| crystal | system | method | remark | preferred charge state in the p-type limit (Fermi level at the GaAs VBM) [e] | equilibrium charge state with EF at the conduction band edge of GaAs [e] |
|---|---|---|---|---|---|
| O interstitial near the interface between Al₂O₃ and Ga-terminated GaAs(001) | 8.1 Å into the GaAs from interface 2, the lower cation-terminated (001) face of GaAs against Al2O3, bonded to 1 As + 1 Ga at charge 0, bonded to 4 Ga at charge -2 | HISS | one site in one model; shallow levels aren't counted | 0.00 | -2 |
| an As vacancy near the interface of pseudomorphic In0.5Ga0.5P on GaAs(001) | 2.1 Å into the GaAs from interface 1, at a site bonded to 4 Ga | TASK | one site in one model; shallow levels aren't counted; the defect moves or rebonds away from this site | 1 | -3 |
| H interstitial near the interface between HfO₂ and Ga-terminated GaAs(001) | 5.4 Å into the GaAs from interface 2, the lower cation-terminated (001) face of GaAs against HfO2, bonded to 1 As + 1 Ga at charge +1, bonded to 1 Ga at charge -1 | r2SCAN meta-GGA | one site in one model; shallow levels aren't counted; its depth differs with its charge | 1 | -1 |
| Ga at the As site near the interface of pseudomorphic Al₀.₂₅Ga₀.₇₅As on a GaAs(001) substrate | 0.9 Å into the GaAs from interface 1, site bonded to 4 Ga | HSE06 hybrid DFT | one site in one model; shallow levels aren't counted | 1 | -2 |